Computed values

1. B6As (R-3m), (10-11) surface, 9.7 Å film: r²SCAN electron affinity 5.29 eV
2. LaTaO4 (I-4m2), (100)-oriented surface, 8.0 Å thick: GGA-PBE electron affinity 2.32 eV
3. zinc-blende CuCl, (110)-oriented surface, 9.4 Å thick: GGA-PBE electron affinity 4.09 eV
4. cubic InN, (110)-oriented surface, 5.3 Å thick: GGA-PBEsol electron affinity 4.60 eV [expt.: InN (P63mc): electron affinity = 5.8 eV (approximate value)]
5. SrSnS2 (P2_1/c), (010)-oriented surface, 5.8 Å thick: HSE06@PBE electron affinity 1.84 eV
6. ordered Ge0.5Si0.5O2 (P2/c), (001)-oriented surface, 9.3 Å thick: HSE06@PBE electron affinity 3.37 eV
7. ordered Sn0.5Ge0.5N (Ima2), (010)-oriented surface, 7.7 Å thick: optB88-vdW electron affinity 3.72 eV
8. BaSeS3 (P2_1/m), (001)-oriented surface, 13.6 Å thick: PBE0@PBE electron affinity 3.19 eV
9. ordered Hf0.5Zr0.5O2 (P2_1/m), (010)-oriented surface, 3.6 Å thick: DFT-LDA electron affinity 2.80 eV
10. 1T-HfS2, 2D sheet, 3-layer-thick film: PBE+D3(BJ) electron affinity 5.21 eV
11. In2SbBi, slab cut parallel to the (11-20) plane, roughly 7 Å in thickness, corresponding to a {110} face of the cubic parent: DFT-LDA electron affinity 4.46 eV
12. LiAlS2 (R3m), (11-20)-oriented surface, 3.8 Å thick: PBE+D4 electron affinity 2.90 eV
13. In5AlTe6, 2D sheet: GGA-PBEsol (remark: doubtful) electron affinity 3.72 eV
14. AgP2BiSe6 (R-3), 2D sheet, 3-layer-thick film: PBE+D3(BJ) (remark: doubtful) electron affinity 4.28 eV
15. rock-salt MgO, (110)-oriented surface, 18.0 Å thick: HSEsol electron affinity 2.31 eV [expt.: MgO (Fm-3m): electron affinity = 0.85 eV]
16. Al3In3Se4S2, sheet: PBEsol+D3(BJ) (remark: doubtful) electron affinity 4.05 eV
17. Ba2Sn (Pnma), (010)-oriented surface, 11.4 Å thick: HSE03 electron affinity 2.11 eV
18. wurtzite ZnS (P63mc), (10-10) surface, 13.1 Å film: PBE+D3(BJ) electron affinity 3.64 eV [expt.: ZnS (phase not stated): electron affinity = 3.8 eV]
19. Cd2SnO4 (Pbam), (010) surface, 10.1 Å film: GGA-PBE electron affinity 5.23 eV
20. TiSiO4 (Pmn2_1), (100)-oriented surface, 8.5 Å thick: GGA-PBEsol electron affinity 4.12 eV
21. fluorite-type BaF2, (111)-oriented surface, 7.2 Å thick: GGA-PBE electron affinity 1.19 eV
22. HfZr2S6 (C2/m), 2D sheet, 2-layer-thick film: PBE+D3(BJ) electron affinity 5.33 eV
23. ordered Mg0.5Cd0.5Se (R3m), (11-20)-oriented surface, 10.8 Å thick: HSE06@PBE electron affinity 3.81 eV
24. TiO2 (anatase), (100)-oriented surface, 5.7 Å thick: GGA-PBE electron affinity 4.70 eV [expt.: TiO2 (anatase, I41/amd): electron affinity = 3.9 eV]